Simulation summary

When a surface Ir atom (bonded to H, O and 9 Ir; 1.2 Å below the adsorbate-free surface's top heavy atom) beside reacted B2H6 (split into B2H4 (on Ir and O) and 2 × H (on Ir)) on Ir(111) slab with a p(2×2) array of O adatoms in threefold fcc positions (¼ monolayer) (at a coverage of 0.98/nm²) is calculated with PBEsol ΔSCF on r2SCAN+rVV10 geometries (remark: its lab check passed, but had no case like this; other products may be lower), the Ir 4f7/2 binding energy (referenced to the Fermi level, calibrated to one measured line) is 60.64 eV and the Ir 4f7/2 BE shift from the substrate signal is -0.17 eV.